DFT results

Formula & Case & Theory & Remark & Result \\
\hline
anatase TiO2 & (101) film at +1% biaxial strain, space group C2/m & r2SCAN+rVV10 & not checked against measurements & mean titanium–ligand distance 1.950 angstrom; minimum Ti bond distance d$_{min}$ 1.922 angstrom; Ti-site ECoN 6; greatest distance of any Ti atom from its ideal site 0.02 angstrom; greatest distance of any O atom from its ideal site 0.02 angstrom \\
TiO$_{2}$ (anatase, 8 f.u.) with Pb on 1 of the Ti sites and F on 2 of the O sites & most stable configuration found, cell and ions fully relaxed, P-42m symmetry & r2SCAN+rVV10 & not checked against measurements & mean titanium–ligand distance 1.922 angstrom; Ti-site ECoN 5.7; mean lead–ligand distance 2.505 angstrom; Pb-site ECoN 6 \\
oxygen-deficient Y-doped rutile TiO$_{2}$ (2 Ti-site Y and 1 O vacancy in 16 f.u.) & lowest-energy config. found, stress σ = 0, s.g. P1 & r2SCAN+rVV10 & not checked against measurements; the rutile cell is partly reconstructed; the rutile cell can't hold a distortion that may lower it & mean titanium–ligand distance 1.930 angstrom; minimum Ti bond distance d$_{min}$ 1.760 angstrom; Ti-site ECoN 5.3; greatest distance of any Ti atom from its ideal site 0.48 angstrom; mean yttrium–ligand distance 2.231 angstrom; minimum Y bond distance d$_{min}$ 2.162 angstrom \\
substitutionally doped TiO$_{2}$ (α-PbO$_{2}$ prototype, 8 formula units) with Sr occupying 1 of the Ti sites and F occupying 2 of the O sites & lowest-energy config. found, stress σ = 0, s.g. P1 & r2SCAN+rVV10 & not checked against measurements; the α-PbO2-type cell is partly reconstructed; the α-PbO2-type cell's phonons weren't tested & mean titanium–ligand distance 1.906 angstrom; Ti-site ECoN 4.9; mean strontium–ligand distance 2.484 angstrom; Sr-site ECoN 6.8 \\
rutile TiO2 with 1 Te for Ti in 16 formula units & stress-free, space group Fmm2 & r2SCAN+rVV10 & not checked against measurements; its symmetry isn't settled & mean titanium–ligand distance 1.957 angstrom; minimum Ti bond distance d$_{min}$ 1.853 angstrom; Ti-site ECoN 5.9; greatest distance of any Ti atom from its ideal site 0.06 angstrom; mean tellurium–ligand distance 2.071 angstrom; minimum Te bond distance d$_{min}$ 1.997 angstrom \\
anatase polymorph of TiO$_{2}$ with 2 Al and 2 Sb incorporated substitutionally at Ti sites for every 8 formula units & most stable configuration found, cell and ions fully relaxed, C2/m symmetry & r2SCAN+rVV10 & not checked against measurements & mean titanium–ligand distance 1.947 angstrom; minimum Ti bond distance d$_{min}$ 1.883 angstrom; Ti-site ECoN 5.9; greatest distance of any Ti atom from its ideal site 0.06 angstrom; mean aluminum–ligand distance 1.903 angstrom; minimum Al bond distance d$_{min}$ 1.855 angstrom \\
substitutionally doped TiO$_{2}$ (α-PbO$_{2}$ prototype, 8 formula units) with Ta occupying 2 of the Ti sites and N occupying 2 of the O sites & most stable configuration found, cell and ions fully relaxed, P-1 symmetry & r2SCAN+rVV10 & not checked against measurements; the α-PbO2-type cell's phonons weren't tested & mean titanium–ligand distance 1.956 angstrom; Ti-site ECoN 5.6; mean tantalum–ligand distance 1.992 angstrom; Ta-site ECoN 5.7 \\
anatase TiO$_{2}$ co-doped with 1 Ba substituting for Ti and 2 interstitial H per 8 formula units & lowest-energy configuration found, relaxed to zero stress, space group Cm & r2SCAN+rVV10 & not checked against measurements & mean titanium–ligand distance 1.934 angstrom; Ti-site ECoN 5.6; mean barium–ligand distance 2.608 angstrom; Ba-site ECoN 5.9; mean hydrogen–ligand distance 0.967 angstrom; H-site ECoN 1 \\
Sc-doped anatase TiO$_{2}$ (3 Sc substituting for Ti and 1 interstitial Sc per 16 formula units) & lowest-energy config. found, stress σ = 0, s.g. P1 & r2SCAN+rVV10 & not checked against measurements & mean titanium–ligand distance 1.943 angstrom; minimum Ti bond distance d$_{min}$ 1.829 angstrom; Ti-site ECoN 5.6; greatest distance of any Ti atom from its ideal site 0.20 angstrom; mean scandium–ligand distance 2.062 angstrom; minimum Sc bond distance d$_{min}$ 1.988 angstrom \\
anatase TiO2 with 1 Mg for Ti and 2 interstitial H in 8 formula units & lowest arrangement found, stress-free, space group P1 & r2SCAN+rVV10 & not checked against measurements & mean titanium–ligand distance 1.943 angstrom; Ti-site ECoN 5.8; mean magnesium–ligand distance 2.036 angstrom; Mg-site ECoN 6; mean hydrogen–ligand distance 0.987 angstrom; H-site ECoN 1 \\
Nd-doped brookite TiO$_{2}$ (2 Nd on Ti sites and 1 oxygen vacancy per 16 f.u.) & lowest-energy config. found, stress σ = 0, s.g. P1 & r2SCAN+rVV10 & not checked against measurements; the brookite cell is partly reconstructed; the brookite cell's phonons weren't tested & mean titanium–ligand distance 1.929 angstrom; Ti-site ECoN 5.3; mean neodymium–ligand distance 2.369 angstrom; Nd-site ECoN 6.5 \\
α-PbO2-type TiO2 with 2 Pb for Ti and 2 O vacancies in 8 formula units & lowest arrangement found, stress-free, space group P1 & r2SCAN+rVV10 & not checked against measurements; the α-PbO2-type cell is probably only metastable; the α-PbO2-type cell is partly reconstructed; the α-PbO2-type cell's phonons weren't tested & mean titanium–ligand distance 1.890 angstrom; Ti-site ECoN 4.5; mean lead–ligand distance 2.432 angstrom; Pb-site ECoN 5 \\